First-principles data

crystal; symmetry; case; method; remark; axial ¹⁸¹Ta hyperfine coupling b (A∥ = a + 2b) [MHz]
HfZrO4; Pc; tantalum replacing hafnium complexed with yttrium replacing hafnium, polar orthorhombic phase, Hf and Zr in alternate (001) planes, charge +1, spin 1/2, about C1 symmetry, nucleus: Ta with 7 O at 1.93 to 2.20 Å, part of the defect, 4.32 Å from the atom with the most spin; HSE06; "transition-metal guests' couplings missed their lab check; a lower, rearranged state exists; the isotropic part lacks core polarization; in a test radical the isotropic part was over 25% off the all-electron value"; 0.36
m-HfO2; -; tantalum replacing hafnium complexed with zirconium replacing hafnium, charge 0, spin 1/2, about C1 symmetry, nucleus: Ta with 7 O at 2.01 to 2.23 Å, part of the defect and with the most spin; r2SCAN on HSE06 geometries; "transition-metal guests' couplings missed their lab check; the orbital term is left out, and may be large; the isotropic part lacks core polarization; in a test radical the isotropic part was over 25% off the all-electron value"; 69.4
monoclinic ZrO2; -; scandium replacing zirconium complexed with tantalum replacing zirconium, charge -1, spin 1/2, about C1 symmetry, nucleus: Ta with 7 O at 2.02 to 2.24 Å, part of the defect and with the most spin; HSE06; "transition-metal guests' couplings missed their lab check; the orbital term is left out, and may be large; the isotropic part lacks core polarization; in a test radical the isotropic part was over 25% off the all-electron value"; 69.3